Calculated properties

Mo(C6H6)2 adsorbed on hydroxylated m-ZrO2(-111), 4.5 bridging OH nm⁻², intact molecule, surface coverage 0.75 nm^-2
functional: r2SCAN+rVV10
shortest H(adsorbate)-Zr(surface) bond length: 2.52 Å
largest-magnitude change in Mo-C bond length on adsorption (signed): 0.037 Å